formula, symmetry, method, birefringence δ, index of refraction (n)
SrTa2O6, Aea2, "HSE06, of the electrons alone, at long wavelengths", 0.065, 1.931
palmierite-type Ba3Nb2O8, R-3m, "r²SCAN, of the electrons alone, at long wavelengths", 0.031, 1.887
BaTa2O6, P63/mcm, "r²SCAN, of the electrons alone, at long wavelengths", 0.235, 1.925
BeSn₂Si₂O₇, P-42₁m, "r²SCAN, of the electrons alone, at long wavelengths", 0.052, 1.997